Calculations on LaCsS2 (R3m, #160) with r2SCAN+rVV10 yield an atomic volume of 32.4 Å³/atom.

Calculations on Cr2CeSi2N (P4/mmm, #123) with DFT-PBE yield an atomic volume of 13.9 Å³/atom.

Calculations on IrOsTa (Pnma, #62) with DFT-PBE yield a net spin moment of 0.00 μB per atom.

With r2SCAN+D4, we obtain for C6H6O4N2S (Cc, #9) a calculated direct band gap of 2.95 eV.

Calculations on sphalerite (ZnS) with r2SCAN, static, by perturbation theory yield a zero-frequency second-order non-linear optical coefficient d of the powder of 8.42 pm/V and a max. static d_eff (all polarizations parallel) of 11.51 pm/V.

With an independent-particle absorption spectrum (r2SCAN+U, shifted to HSE06's gap), we obtain for FeS2O6F2 (C2, #5) (gap: HSE06, wavelength: 589, thickness: 500) a calculated absorption onset offset E_onset − Eg of 1.64 eV, an absorption coefficient at 589 nm of 0.00 per μm, a theoretical maximum solar cell efficiency for a film 500 nm thick of 0.0 %, a refractive index n (λ = 589 nm) of 1.57, a birefringence Δn at 589 nm of 0.047 and an Abbe no. of 65.5.

With DFT-r2SCAN, we obtain for AgSrAs (P6_3/mmc, #194) an ε∞ (r2SCAN) of 13.92.

With DFT-PBEsol, we obtain for BiTl2Na (P4/mmm, #123) a formation energy from the elements of -0.14 eV per atom.